Computed values

We ran PBE+D3(BJ) on InGaS2 (R3m) and found that its lattice constant a is 3.726 angstrom and its unit cell dimension c is 23.64 angstrom.

We ran DFT-PBEsol on a neutral Cd vacancy in Cd2ZnS2Se (I-4m2) (30-atom cell, from the pure elements) and found that its E$_{form}$ is 3.05 eV.

We ran vdW-DF-cx on the (100) surface of TiIrO4 (Cmmm) (9.6 Å film) and found that its calculated VBM–CBM gap is 0.00 eV.

We ran DFT-PBEsol on La$_{3}$AlO$_{6}$ (Cmc2$_{1}$, No. 36) and found that its effective mass of electrons is 0.99 m_e.

We ran DFT-PBE on the neutral Na self-interstitial in RbNaF$_{2}$ (R$\bar{3}$m, No. 166) (relative to the pure elements, supercell of 28 atoms) and found that its E$_{form}$ is 2.09 eV.

When the (100) surface of Li2Au5 (C2/m) (14.0 Å film) is calculated with DFT-PBE, the DOS near E$_{F}$ (about ±0.2 eV) is 0.272 states/eV per atom.

When NaLi$_{2}$TlTe$_{3}$ (P4/mmm, No. 123) is calculated with MACE-MPA-0 (machine-learned potential), the modulus of rigidity (Hill average) is 8.69 GPa, the aggregate Young's modulus Y (VRH) is 23.39 GPa and the highest Gamma-point phonon wavenumber of the calculated cell is 161.5 cm-1.

When Ti$_{4}$V$_{3}$MoN$_{4}$ (Pmm2, No. 25) is calculated with DFT-PBE, the DOS near E$_{F}$ (about ±0.4 eV) is 0.682 states/eV per atom.